compound; space group; functional; remark; formation energy [eV per atom]
Hg6S5Se; No. 157; HSE06; doubtful: it includes the strain energy of another functional's geometry; -0.23
NbW2AlC2; No. 194; PBEsol; -; -0.25
MgLiCuSiSTe3; P1; rSCAN; doubtful: it includes the strain energy of another functional's geometry; -0.65
AsSb2Te4; No. 166; rVV10; -; -0.02
RhCo7; Fm-3m; PET-OMat-S (machine-learned potential); -; 0.04
TaNbW2; Fm-3m; PBEsol; -; -0.07
VAu4; No. 12; HSE06; doubtful: it includes the strain energy of another functional's geometry; -0.17
CePtPO; P4/nmm; r²SCAN; -; -2.07